DFT results

We ran rev-vdW-DF2 on an ordered monolayer of the carboxylic acid C13H23F3O2 (R-COOH → RCOO* + ½ H2, R = 12,12,12-trifluorododecyl) on unmodified iridium (111) (molecules packed at 3.93 per nm², 1 to a cell) (remark: this kind of calculation missed its lab check) and found that its SAM thickness (uncoated surface's top atom to molecules' top atom, H atoms excluded) is 14.9 Å. When an F atom (bonded to B; one of 2 alike) of intact adsorbed BF3 on bare GaN(10-10) (coverage 1.01 per nm²) is calculated with PBEsol ΔSCF on r2SCAN+rVV10 geometries (remark: not checked against measurements; partly dissociated, with a bond stretched by over 18%), the F 1s binding energy shift relative to F bonded to B in gas-phase BF3 is -4.29 eV. When a Ga atom (neighbours O at 1.85, 1.86 and 1.90 Å; H at 1.57 Å; nearest metal Zn at 3.03 Å; 1.57 Å from the defect) at an O vacancy holding one H (charge +1; as H on metal; the missing O was bonded to 1 Ga and 2 Zn; nearest metals Ga at 1.8 Å, Zn at 1.9 Å, Zn at 2.1 Å, Zn at 2.9 Å and Ga at 3.3 Å) in non-crystalline In–Ga–Zn oxide with [In]:[Ga]:[Zn] = 2:1:3 is calculated with r2SCAN ΔSCF (remark: not checked against measurements; a learned potential made the glass; without the cell's charged background, about 0.2 eV higher per unit of positive charge), the E_B(Ga 2p) − ⟨E_B(Ga 2p, defect-free film)⟩ is 0.28 eV. We ran rev-vdW-DF2//r2SCAN+rVV10 on the etch step (*Ge)3GeCl + Cl2(g) → (*Ge)2GeCl2 + *GeCl (Cl2 breaking the Ge-Ge back bond) on hydrogen-terminated germanium (111) with one Ge-H bond per top-layer atom (in-plane cell area of 1.25 nm²) (remark: r2SCAN+rVV10 missed its lab check on barriers; a ligand bridges two atoms, which the equation doesn't show; a lower path may exist; other bonds change too) and found that its backward activation energy E_a,b is 0.99 eV. When a Fe–Cl defect pair (FeGa–ClO) in monoclinic Ga2O3 (charge +1, spin 5/2, on the O site with 3 Ga at a mean 1.91 Å and the Ga site with 6 O at a mean 2.00 Å, about C1 symmetry, nucleus: O with 2 Ga at 1.84 to 1.95 Å and 1 Fe at 1.95 Å, 1.95 Å from the atom with the most spin) is calculated with HSE06, the smallest-magnitude principal value of the ¹⁷O hyperfine tensor is -10.4 MHz, the intermediate-magnitude principal value of the ¹⁷O hyperfine tensor is -13.4 MHz, the oxygen-17 hyperfine interaction tensor eigenvalue farthest from zero is -20.2 MHz and the core-polarization contribution to the ¹⁷O isotropic hyperfine coupling constant is 3.92 MHz. When Si-rich a-SiN:H (13% H) containing one added Ag atom (charge state -1, E_F at midgap, averaged over the lowest-energy site of each cell) is calculated with r2SCAN+rVV10 on r2SCAN geometries (remark: not checked against measurements; the glass is a bond-switching model), the E_sol vs. bulk Ag is 1.40 eV and the E_sol (ref. free Ag atom) is -1.77 eV. When a rutile TiO2 supercell (16 formula units) with 1 Zn substituting for Ti and 2 F for O (most stable of the configurations tested, unstressed C2/m structure) is calculated with r2SCAN+rVV10 (remark: not checked against measurements), the average bond length d_av of Ti is 1.949 Å, the minimum Ti bond distance d_min is 1.829 Å, the effective number of nearest neighbors around Ti is 5.9, the maximum deviation of titanium from its ideal crystallographic position is 0.17 Å, the average bond length d_av of Zn is 2.032 Å and the minimum Zn bond distance d_min is 2.007 Å. When aqueous-phase scission of the silicon–nitrogen bond in SiF3-NHCH3 (a molecular model for SiCN) by H3PO4 (1 M etchant, 3 more waters treated explicitly, associative channel) is calculated with r2SCAN-D4/SMD//B3LYP-D4 (remark: this method missed its lab check), the reactant-complex free energy at 25 °C, referenced to the free reactants is 24.2 kJ mol⁻¹, the free energy of intermediate 1 (adduct) at 25 °C with respect to the separated reactants is 3.1 kJ mol⁻¹, the Gibbs free energy of TS2 (2 H transfers) relative to the separated reactants at 25 °C is 4.9 kJ mol⁻¹, the G_rel of intermediate 2 (adduct, 25 °C, reference: reactants at infinite separation) is -54.6 kJ mol⁻¹, the Gibbs energy ΔG of transition state 3 (silicon–oxygen bond formation) at 25 °C with respect to the reactants at infinite separation is -37.4 kJ mol⁻¹ and the ΔG(separated reactants → adduct IM3) at 25 °C is -70.2 kJ mol⁻¹. When a Ti–O defect pair (TiSi–OC) in 4H-SiC [P63mc] (4H structure, net charge -1, Cs-symmetric geometry) is calculated with RPBE at r2SCAN's lattice, the mean separation of the defect's oxygen atom from 2 neighbouring silicon atoms is 1.700 Å. We ran PBEsol on magnesium at the coincidence-lattice interface between the (110) face of Mo and the (001) face of TiN (solute coverage 1 atom per 0.84 nm², 12:10 coincidence cell, 26.2° rotation, TiN strained -1.9% and -4.1%) (remark: not checked against measurements; an idealized interface, with no sites tried inside the TiN) and found that its segregation energy at the most stable site, relative to a substitutional site in bulk Mo (negative = favorable segregation) is -0.71 eV. We ran HSE06 ΔSCF on r2SCAN geometries on an O atom (of a hydroxyl; neighbours Ga at 1.90 Å (which has 4 O), Zn at 2.03 Å (4 O), Zn at 2.15 Å (5 O); H at 1.022 Å; 1.02 Å from the defect) at interstitial H (charge -1; as a hydroxyl; nearest metals Ga at 2.3 Å, Zn at 2.4 Å, Zn at 2.5 Å, Zn at 2.6 Å and In at 2.6 Å) in amorphous InGaZnO4 (cooled at 3 K/ps) (remark: a learned potential made the glass; it may ionize in a larger cell; metals trap two of the electrons, and in HSE06 such forms are almost never as stable as charge +1; without the cell's charged background, about 0.2 eV higher per unit of positive charge) and found that its E_B(O 1s) − ⟨E_B(O 1s, defect-free film)⟩ is 0.84 eV. We ran HSE06 on r2SCAN geometries on interstitial Co in amorphous La2Hf2O7 (q = 0, mean over supercells) (remark: not checked against measurements; a learned potential made the glass) and found that its diffusion barrier for 10 Å of travel starting at the global-minimum site is 1.54 eV.